crystal; symmetry; method; reflectance at 589 nm [%]; refractive index at 589 nm; extinction coefficient at 589 nm; refractive index at 193 nm; extinction coefficient at 193 nm
copper zinc germanium selenide (Cu2ZnGeSe4); Pmn21; rVV10; 31.50; 3.073; 1.164; 1.735; 2.062
Cd3MgS3Se; P4/mmm; SOGGA; 30.21; 3.433; 0.159; 1.599; 1.882